Simulation summary

compound  space group  method  result
Al2CrF9  P-3m1, no. 164  r2SCAN+U  elongation of the Wulff polyhedron 1.22; flatness of the equilibrium crystal habit 1; Wulff area fraction of the main facet family 43 %; average surface energy of the equilibrium crystal shape 0.89 J m⁻²; E_f of a 5 nm nanoparticle -3.492 eV atom⁻¹; sphericity (Wulff construction) 0.92
ordered Mg0.25Cd0.25Zn0.5S  Pc, no. 7  DFT-HSE06  theoretical energy band gap 3.34 eV